Calculated properties

amorphous InGaZnO4 (cooled at 270 K/ps), Ga atom (bonded to 4 O; 2.81 Å from the defect) at interstitial H (charge +1; as a hydroxyl; nearest metals Zn at 2.3 Å, Zn at 2.4 Å, Ga at 2.5 Å, Ga at 2.8 Å and In at 3.2 Å) | HSE06 on r2SCAN geometries (remark: such values missed their lab check; a learned potential made the glass; the sign means little, as η is near 1) | quadrupole coupling C_Q of ⁷¹Ga -12.3 MHz